First-principles data

We ran r2SCAN on TaN [P-6m2] (WC-type phase, biaxial tension in (0001), εxx = εyy, σzz = 0, z normal to the plane) (remark: past the first instability in r2SCAN) and found that its lowest phonon frequency (over a small supercell's wavevectors without the translations, negative if imaginary, at 16% biaxial strain) is -1.39 THz.

When MgO [Fm-3m] ((110)[1-10] shear loading, all other σij = 0) is calculated with r2SCAN, the lowest phonon frequency (over a small supercell's wavevectors without the translations, negative if imaginary, at 14% shear strain) is 1.24 THz.

We ran r2SCAN on SiO2 [P3121] (α-quartz, uniaxial compression along [10-10], all other stress components relaxed) and found that its lowest phonon frequency (over a small supercell's wavevectors without the translations, negative if imaginary, at 22% compressive strain) is 2.22 THz.

When WSi2 [I4/mmm] (C11b, [100](011) shear, all other σij = 0) is calculated with r2SCAN, the lowest phonon frequency (over a small supercell's wavevectors without the translations, negative if imaginary, at 10.5% shear strain) is 3.51 THz and the lowest phonon frequency (over a small supercell's wavevectors without the translations, negative if imaginary, at 14% shear strain) is 2.64 THz.

When C [Fd-3m] ((001)[110] shear loading, all other σij = 0) is calculated with r2SCAN (remark: past the first instability in r2SCAN), the lowest phonon frequency (over a small supercell's wavevectors without the translations, negative if imaginary, at 21% shear strain) is 13.14 THz.

When Al [Fm-3m] ([111] compression with full transverse and shear relaxation) is calculated with r2SCAN, the lowest phonon frequency (over a small supercell's wavevectors without the translations, negative if imaginary, at 8% compressive strain) is 3.33 THz and the lowest phonon frequency (over a small supercell's wavevectors without the translations, negative if imaginary, at 12% compressive strain) is 1.75 THz.

When Ta [Im-3m] (strained along the (110) plane normal, no lateral cell relaxation) is calculated with r2SCAN, the lowest phonon frequency (over a small supercell's wavevectors without the translations, negative if imaginary, at 6% tensile strain) is 0.82 THz.

When TiSi2 [Fddd] (C54 structure, axes b < a < c, in tension along [011], other stresses relaxed) is calculated with r2SCAN, the lowest phonon frequency (over a small supercell's wavevectors without the translations, negative if imaginary, at 10% tensile strain) is 3.26 THz.

We ran r2SCAN on Ir [Fm-3m] (constant hydrostatic P = 8 GPa, tension ∥ [111], other σij relaxed, σ and ε referenced to the state under P alone) and found that its lowest phonon frequency (over a small supercell's wavevectors without the translations, negative if imaginary, at 5% tensile strain) is 2.30 THz and its lowest phonon frequency (over a small supercell's wavevectors without the translations, negative if imaginary, at 7.5% tensile strain) is 0.72 THz.

When RuAl [Pm-3m] (in compression along [111], other stresses relaxed) is calculated with r2SCAN (remark: past the first instability in r2SCAN), the lowest phonon frequency (over a small supercell's wavevectors without the translations, negative if imaginary, at 12% compressive strain) is -1.44 THz, the lowest phonon frequency (over a small supercell's wavevectors without the translations, negative if imaginary, at 20% compressive strain) is -6.20 THz and the lowest phonon frequency (over a small supercell's wavevectors without the translations, negative if imaginary, at 30% compressive strain) is -12.29 THz.

We ran r2SCAN on Si3N4 [P63/m] (β-Si3N4 structure, uniaxial tensile stress along [10-10]) and found that its lowest phonon frequency (over a small supercell's wavevectors without the translations, negative if imaginary, at 20% tensile strain) is 4.87 THz.

We ran r2SCAN on AlAs [F-43m] ((111)[11-2] shear loading, all other σij = 0) and found that its lowest phonon frequency (over a small supercell's wavevectors without the translations, negative if imaginary, at 35% shear strain) is 1.22 THz.

When Cu [Fm-3m] (biaxial tension, εxx = εyy, σzz = 0, z ⊥ (111)) is calculated with r2SCAN (remark: past the first instability in r2SCAN), the lowest phonon frequency (over a small supercell's wavevectors without the translations, negative if imaginary, at 12% biaxial strain) is 0.62 THz.

We ran r2SCAN on CoSi2 [Fm-3m] (fluorite-type structure, in uniaxial strain normal to (111), lateral lattice held) (remark: past the first instability in r2SCAN) and found that its lowest phonon frequency (over a small supercell's wavevectors without the translations, negative if imaginary, at 27% tensile strain) is -2.26 THz and its lowest phonon frequency (over a small supercell's wavevectors without the translations, negative if imaginary, at 30% tensile strain) is -3.32 THz.

When Nb [Im-3m] ((001)[100] shear loading, all other σij = 0) is calculated with r2SCAN (remark: the structure may change to another form before the highest stress), the lowest phonon frequency (over a small supercell's wavevectors without the translations, negative if imaginary, at 29.8% shear strain) is 2.23 THz.

We ran r2SCAN on GaN [P63mc] (wurtzite structure, under a constant hydrostatic pressure of 4 GPa, in tension along [0001], other stresses relaxed, stress and strain counted from the hydrostatic state) and found that its lowest phonon frequency (over a small supercell's wavevectors without the translations, negative if imaginary, at 12.5% tensile strain) is 3.00 THz.